Computed values

Gd2Hf2O7 [Fd-3m], (211) surface by band alignment (HSE06, as a correction to r2SCAN) (remark: a learned potential puts a cut that couldn't be used 0.49 J/m² lower) => barrier height for electron injection from GaAs (HSE06) 2.31 eV, HSE06 hole injection barrier from GaAs 1.33 eV, lower of the electron and hole barriers from GaAs (HSE06, most stable facet) 1.33 eV
YScO3 [Pnma], (112) surface, against: GaAs by band alignment (HSE06, as a correction to r2SCAN) => barrier height for electron injection from GaAs (HSE06) 2.86 eV, HSE06 hole injection barrier from GaAs 2.11 eV, lower of the electron and hole barriers from GaAs (HSE06, most stable facet) 2.11 eV
orthorhombic TiGd2O5, (210) face, against: GaAs by band alignment (HSE06, as a correction to r2SCAN) => barrier height for electron injection from GaAs (HSE06) 1.96 eV, HSE06 hole injection barrier from GaAs 1.90 eV, lower of the electron and hole barriers from GaAs (HSE06, most stable facet) 1.90 eV
Mg2ScTaO6 [R3], (11-20) surface, against: GaAs by band alignment (HSE06, as a correction to r2SCAN) => barrier height for electron injection from GaAs (HSE06) 1.89 eV, HSE06 hole injection barrier from GaAs 2.85 eV, lower of the electron and hole barriers from GaAs (HSE06, most stable facet) 1.89 eV
TaNiNdCaO6 [P-1], (011) face by band alignment (HSE06, as a correction to r2SCAN+U) (remark: about 1.7 eV less on a face of like energy; 4f levels left out) => barrier height for electron injection from GaAs (HSE06) 3.33 eV
MgNd2GeO6 [P21/c], (010) face, against: GaAs by band alignment (HSE06, as a correction to r2SCAN) (remark: 4f levels left out) => barrier height for electron injection from GaAs (HSE06) 2.83 eV, HSE06 hole injection barrier from GaAs 2.41 eV, lower of the electron and hole barriers from GaAs (HSE06, most stable facet) 2.41 eV
HfMgGd2O6 [P21/c], (111) face, against: GaAs by band alignment (HSE06, as a correction to r2SCAN) => barrier height for electron injection from GaAs (HSE06) 2.66 eV, HSE06 hole injection barrier from GaAs 2.33 eV, lower of the electron and hole barriers from GaAs (HSE06, most stable facet) 2.33 eV
ZrMgSm2O6 [P21/c], (11-2) face, against: GaAs by band alignment (HSE06, as a correction to r2SCAN) (remark: 4f levels left out) => barrier height for electron injection from GaAs (HSE06) 2.36 eV, HSE06 hole injection barrier from GaAs 2.34 eV, lower of the electron and hole barriers from GaAs (HSE06, most stable facet) 2.34 eV